conversion of surface-bound HCOOH to surface-bound CHOH and one O adatom on Mo(321) with acac preadsorbed at an areal density of 1.8 nm⁻², 1.67 nm² cell, acac: acetylacetonate by harmonic transition-state theory on RPBE//rev-vdW-DF2 (remark: the layer has a lower arrangement that the search missed) → decadic logarithm of the forward rate coefficient in s⁻¹ at 200 °C 3.1, decadic logarithm of the forward rate coefficient in s⁻¹ at 300 °C 4.8, decadic logarithm of the forward rate coefficient in s⁻¹ at 400 °C 6.0, base-10 logarithm of the per-site reverse rate constant in s⁻¹ at 300 °C and unit coverages -4.6
loss of one O atom from adsorbed N₂O to the Ru(0001) surface, leaving N₂* and O*, at a CH₂CHCHCH₂ precoverage of 2.0 per nm², simulation cell of 1.02 nm² in the surface plane by harmonic transition-state theory on RPBE//rev-vdW-DF2 → decadic logarithm of the forward rate coefficient in s⁻¹ at 200 °C 11.6, decadic logarithm of the forward rate coefficient in s⁻¹ at 300 °C 11.9, decadic logarithm of the forward rate coefficient in s⁻¹ at 400 °C 12.2, base-10 logarithm of the per-site reverse rate constant in s⁻¹ at 300 °C and unit coverages -13.7, common logarithm of the reaction probability per surface collision from the gas phase at 300 °C, layer blocking not included -1.7